Simulation summary

r2SCAN gives Mo diffusion in bulk hcp Ru (remark: this method missed its lab check) a relative energy of substitutional Mo, referenced to the most stable Mo state there of 0.00 eV and an energy of the Mo_Ru–v_Ru pair above the most favourable Mo configuration there of 2.81 eV.